{"formula": "CrTi2ZrN4", "sg": "I4/mmm", "xc": "r²SCAN", "density of electronic states g(E) within roughly 0.4 eV on either side of the Fermi level [states/eV per atom]": 0.418, "spin polarization near the Fermi level [%]": 20.00, "largest single-site spin moment (m_max) [μ_B]": 2.900}
{"formula": "Ca2Y4AlGaO2", "sg": "I4/mmm", "xc": "SevenNet-0 (machine-learned potential)", "B0 [GPa]": 82}
{"formula": "HgZnSe2", "sg": "P-4m2", "case": "Al_Zn, 1 out of 8", "xc": "GGA-PBEsol", "ΔE_sub [eV]": 0.13}
{"formula": "TaIr2Cu", "sg": "I4/mmm", "case": "(100) surface, 4.0 Å film", "xc": "HSE", "computed E_gap [eV]": 0.00}
{"formula": "V4Rh4Co (001) surface", "sg": "I4/mmm", "case": "t_film = 5.5 Å", "xc": "GGA-PBEsol", "work function Φ [eV]": 4.50}
{"formula": "Fe2GeSi", "sg": "P4/mmm", "xc": "r²SCAN", "lowest q = 0 optical phonon frequency ν_opt (minus sign if imaginary) [1/cm]": 164.4}
{"formula": "Mn2Al3Si2", "sg": "Cm", "case": "(010) surface, 4.5 Å film", "xc": "r²SCAN", "remark": "doubtful: the cell isn't fully relaxed", "net spin moment [μB/atom]": 0.72}
{"formula": "MoPt4 (100) surface", "sg": "I4/m", "case": "t_film = 6.2 Å", "xc": "r²SCAN+SOC", "density of electronic states g(E) within roughly 0.2 eV on either side of the Fermi level [states/eV per atom]": 1.022}
{"formula": "Hf4Zr2C3N3", "sg": "Pmm2", "case": "Va_Hf^{0} (site 3 of 4), 24-atom supercell, referenced to the pure elements", "xc": "r²SCAN+SOC", "defect formation energy [eV]": 6.19}
{"formula": "Ti5Pd", "sg": "P4/mmm", "case": "Ti_Pd^{0}, 24-site supercell", "xc": "HSE", "density of electronic states g(E) within roughly 0.4 eV on either side of the Fermi level [states/eV per atom]": 0.989}
{"formula": "Ba2MgGa3Al4", "sg": "P-4m2", "xc": "GGA-PBEsol", "density of electronic states g(E) within roughly 0.4 eV on either side of the Fermi level [states/eV per atom]": 0.291}
{"formula": "HfTi6Sn4", "sg": "R-3m", "xc": "r²SCAN", "volume [Å³ per atom]": 19.1}